DFT results

CaAl3 (space group R-3m), face: (0 0 1) | DFT-r2SCAN | surface energy of the most stable (001) termination 0.78 J/m^2